Simulation summary

1. α-cristobalite SiO2(101) with 4.9 single silanols per nm², O atom (in C7H11HfO2; bonded to H and Hf; accepting an H bond from O, donating an H bond to O) of the adsorbed product of the step O-Hf(MeCp)2(OMe)* + H2O → O-Hf(MeCp)(OH)(OMe)* + MeCpH (earlier: Hf(MeCp)2Me(OMe) binds at O-H and loses Me as CH4), coverage 0.61 per nm²: r2SCAN+rVV10 (remark: the product may have lower forms) length of the O–H bond 0.97 angstrom, length of the O–Hf bond 1.95 angstrom, d(H···A) of the H-bond accepted from O 1.68 angstrom, d(H···O) of the donated H-bond 1.96 angstrom, height above the topmost non-hydrogen atom of the adsorbate-free surface 1.4 angstrom